* Ni<sub>4</sub>AuAl<sub>3</sub> in P4/mmm: PBEsol mean density of states in a window of roughly ±0.2 eV centred on E<sub>F</sub> 0.553 states/eV per atom
* Nb<sub>4</sub>Al<sub>3</sub> in P6/mmm: PBEsol mean density of states in a window of roughly ±0.2 eV centred on E<sub>F</sub> 0.948 states/eV per atom
* A15 V<sub>3</sub>Si, -1.5% [111] uniaxial strain: r2SCAN mean density of states in a window of roughly ±0.2 eV centred on E<sub>F</sub> 1.402 states/eV per atom, E<sub>strained</sub> − E<sub>unstrained</sub> 1.343 meV/atom, uniaxial stress (tension positive) -2.747 GPa
* HfFe<sub>4</sub>Ag in F-43m: PBEsol mean density of states in a window of roughly ±0.2 eV centred on E<sub>F</sub> 1.083 states/eV per atom, degree of spin polarisation around E<sub>F</sub> -27.36 %, G<sub>H</sub> 97.66 GPa, E<sub>Hill</sub> 246.4 GPa, C11 276.8 GPa, C12 119.8 GPa
* NpP in Pm-3m: PBEsol+SOC mean density of states in a window of roughly ±0.2 eV centred on E<sub>F</sub> 1.977 states/eV per atom, largest on-site spin moment 3.276 μ_B, highest atom-resolved orbital moment m<sub>L</sub> in absolute value 2.284 μ_B [observed: NpP (NaCl type, Fm-3m): ordered moment = 1.8 μB (for Np, smaller of two moments in 3+3- structure)]
* TaNbNiAl<sub>5</sub> in Pmm2: optPBE-vdW mean density of states in a window of roughly ±0.2 eV centred on E<sub>F</sub> 0.649 states/eV per atom
* Zr<sub>2</sub>CoGe<sub>2</sub> in C2/m, at a pressure of 15 GPa: optPBE-vdW mean density of states in a window of roughly ±0.2 eV centred on E<sub>F</sub> 0.561 states/eV per atom
* ScTaP<sub>2</sub> in P4/mmm: AM05 mean density of states in a window of roughly ±0.2 eV centred on E<sub>F</sub> 0.490 states/eV per atom, avg. Fermi velocity v<sub>F</sub> 6.783 10⁵ m/s
* ZnMnO<sub>2</sub>F<sub>2</sub> in Cmmm: rVV10 mean density of states in a window of roughly ±0.2 eV centred on E<sub>F</sub> 0.544 states/eV per atom, degree of spin polarisation around E<sub>F</sub> 99.85 %, G<sub>H</sub> 39.74 GPa, E<sub>Hill</sub> 106.0 GPa, largest on-site spin moment 2.665 μ_B, ν<sub>H</sub> 0.334
* Sc2InN in R-3m, +1% uniaxial strain along [0001]: PBEsol mean density of states in a window of roughly ±0.2 eV centred on E<sub>F</sub> 0.523 states/eV per atom, avg. Fermi velocity v<sub>F</sub> 4.437 10⁵ m/s, E<sub>strained</sub> − E<sub>unstrained</sub> 0.948 meV/atom, uniaxial stress (tension positive) 1.908 GPa
* SrNi<sub>3</sub>B in Imma: GAM mean density of states in a window of roughly ±0.2 eV centred on E<sub>F</sub> 0.445 states/eV per atom
* TaAg8 in I4/mmm: r2SCAN mean density of states in a window of roughly ±0.2 eV centred on E<sub>F</sub> 0.383 states/eV per atom
* ZrNi<sub>2</sub>Sn in P6<sub>3</sub>/mmc, in the unit cell of ZrNi<sub>2</sub>Ge: MS-PBEl mean density of states in a window of roughly ±0.2 eV centred on E<sub>F</sub> 0.700 states/eV per atom
* VPt in P4/nmm, in the unit cell of VNi: LDA+SOC mean density of states in a window of roughly ±0.2 eV centred on E<sub>F</sub> 0.767 states/eV per atom
* L12 PdCu<sub>3</sub> in Pm-3m, -2% [001] uniaxial strain: LDA (VWN) mean density of states in a window of roughly ±0.2 eV centred on E<sub>F</sub> 0.386 states/eV per atom, avg. Fermi velocity v<sub>F</sub> 6.841 10⁵ m/s
* Ca<sub>3</sub>Au<sub>2</sub>AgAl<sub>3</sub> in P-62m, in the unit cell of Ca<sub>3</sub>Au<sub>2</sub>AgIn<sub>3</sub>: PBEsol (remark: doubtful) mean density of states in a window of roughly ±0.2 eV centred on E<sub>F</sub> 0.550 states/eV per atom
* CoPd3 in I4/mmm: LDA mean density of states in a window of roughly ±0.2 eV centred on E<sub>F</sub> 1.121 states/eV per atom, avg. Fermi velocity v<sub>F</sub> 2.998 10⁵ m/s, degree of spin polarisation around E<sub>F</sub> -55.99 %, largest on-site spin moment 2.019 μ_B, MAE (positive for easy axis) 0.057 meV/atom, magneto-crystalline anisotropy energy (MAE) per volume (positive values favour an easy axis) 0.680 MJ/m³ [observed: Co0.25Pd0.75 (alloy, Fm-3m): magnetic anisotropy constant = 0.07 MJ/m³ (perpendicular film anisotropy Ku = MsHk/2, 50 nm sputtered film on MgO seed, nominal composition, approximate); CoPd3 (phase not stated): ordered moment = 2 μB (for Co, neutron diffraction)]
* Zr<sub>6</sub>AlCrO<sub>2</sub> in Amm2, at a pressure of 8 GPa: r2SCAN+SOC mean density of states in a window of roughly ±0.2 eV centred on E<sub>F</sub> 0.655 states/eV per atom
* ordered Ta<sub>1.5</sub>Nb<sub>1.5</sub>Pt in Pmm2: r2SCAN mean density of states in a window of roughly ±0.2 eV centred on E<sub>F</sub> 1.121 states/eV per atom, G<sub>H</sub> 99.32 GPa, E<sub>Hill</sub> 260.1 GPa, ν<sub>H</sub> 0.310, longitudinal sound velocity v<sub>l</sub> (polycrystalline) 4.970 km s⁻¹, aggregate shear-wave velocity V<sub>S</sub> 2.610 km s⁻¹
* RuCuPtAl in F-43m: SOGGA (remark: doubtful) mean density of states in a window of roughly ±0.2 eV centred on E<sub>F</sub> 1.188 states/eV per atom, largest on-site spin moment 0.442 μ_B
* SrMnAl6 in P4/mmm: PBEsol mean density of states in a window of roughly ±0.2 eV centred on E<sub>F</sub> 0.486 states/eV per atom, degree of spin polarisation around E<sub>F</sub> -23.04 %, largest on-site spin moment 2.404 μ_B, MAE (positive for easy axis) -0.033 meV/atom, magneto-crystalline anisotropy energy (MAE) per volume (positive values favour an easy axis) -0.276 MJ/m³, atomic orbital magnetic moment (most magnetic element) 0.021 μ_B
* Co<sub>4</sub>CuIn<sub>5</sub> in P4/mmm: HSE06 mean density of states in a window of roughly ±0.2 eV centred on E<sub>F</sub> 0.368 states/eV per atom, degree of spin polarisation around E<sub>F</sub> -53.12 %, largest on-site spin moment 1.510 μ_B
* Rh<sub>2</sub>CoGe in I4/mmm, in the unit cell of Rh<sub>2</sub>CoPb: r2SCAN (remark: doubtful: it relaxed to a cell whose proportions differ from the given one's by over 8%) mean density of states in a window of roughly ±0.2 eV centred on E<sub>F</sub> 0.442 states/eV per atom, avg. Fermi velocity v<sub>F</sub> 4.760 10⁵ m/s, degree of spin polarisation around E<sub>F</sub> -16.33 %, C11 0.25 GPa, C12 173.7 GPa, C13 87.41 GPa
* Ni<sub>3</sub>S in C2/m, at a pressure of 5 GPa: optB88-vdW mean density of states in a window of roughly ±0.2 eV centred on E<sub>F</sub> 0.924 states/eV per atom